Computed values

We ran DFT-LDA on Pt4Cu5Ge (platinum copper germanide) (space group P-1) and found that its density of states within about 0.2 eV of the Fermi energy is 0.316 states/eV per atom.
We ran GGA-PBEsol on Sc3HfC2S2 (space group P3m1) and found that its elastic constant C33 is 289.3 GPa, its elastic constant C44 is 111.7 GPa, its Hill-averaged Poisson ratio is 0.204, its longitudinal sound speed in the polycrystalline material is 7.190 km/s, its polycrystalline transverse sound velocity is 4.385 km/s and its θD from elastic constants is 587.9 K.
We ran PET-MAD-S 1.6 (machine-learned potential) on Cu3AuInSb (copper gold indium antimonide) (space group R3m) and found that its formation energy per atom is 0.07 eV/atom.
When a neutral N vacancy (VN) (next to 3 In, 2 Sc and 1 Y) in YScIn2N4 (yttrium scandium indium nitride) (space group P2/m) (32-atom cell, from the pure elements) is calculated with HSE06 hybrid DFT (remark: doubtful: it includes the strain energy of another functional's geometry), the E_f is 2.89 eV.
When a thin (100)-oriented layer of TaSiP (about 8 Å thick (on the ordered crystal's own axes), with V for the outermost Ta) is calculated with GGA-PBEsol, the mean nearest-neighbour distance is 2.449 Å, the thickness between the outermost atoms is 6.946 Å and the nearest-neighbour separation between a substitutional atom and the host film is 2.377 Å.
We ran r2SCAN+rVV10 on the (101) surface plane of Sc2ZrCo3 intermetallic (space group P4/mmm) (11.8 Å film) and found that its density of states within about 0.2 eV of the Fermi energy is 0.459 states/eV per atom, its spin polarization near the Fermi level is 31.91 % and its largest atomic spin magnetic moment is 1.286 μB.
When SrTiVO5 (strontium titanium vanadium oxide) (space group C2/c) is calculated with r2SCAN meta-GGA, the density of states within about 0.4 eV of the Fermi energy is 0.214 states/eV per atom and the spin polarization near the Fermi level is 88.53 %.
When the (100) surface plane of NiSn4 intermetallic (space group P4/nbm) (6.3 Å film) is calculated with HSE03 (remark: doubtful), the workfunction is 4.30 eV.
We ran CAM-B3LYP on Mg2SbAsSe6 (space group R3) (remark: doubtful: it includes the strain energy of another functional's geometry) and found that its mixing energy relative to MgSbSe3 and MgAsSe3 in the R-3 structure is 1.791 meV per atom.
We ran r2SCAN meta-GGA on Sn substituting for Ga (site 3 of 7) in Ga7P5Sb2 (space group Cm) (1 in 21) and found that its energy of substitution is 1.57 eV.
We ran HSEsol on Sc5SiSe4(100) surface (space group I4/m) (8.6 Å film) and found that its density of states within about 0.2 eV of the Fermi energy is 0.387 states/eV per atom.
When Se substituting for Br in YHBrI (space group P63mc) (1 in 8) is calculated with rVV10 (remark: doubtful: the moment doesn't fit the electron count, so bands are partly filled on this k-mesh), the total spin magnetic moment of the cell is 0.780 μB and the largest atomic spin magnetic moment is 0.266 μB.